Simulation summary

formula & space group & theory & NN Y–Se separation [angstrom] & NN Y–Sn separation [angstrom] \\
\hline
Y$_{6}$SnSe$_{4}$ & Cmcm, orthorhombic & r2SCAN+rVV10 & 2.78 & 3.06 \\